Computed values

## SiMe4 adsorbed on amorphous HfO2 with 6.7 OH per nm², 0.84 intact molecules per nm²
r²SCAN+rVV10 results
remark: not checked against measurements; one small patch, and a learned potential made the glass
adsorption energy (negative if bound): -0.66 eV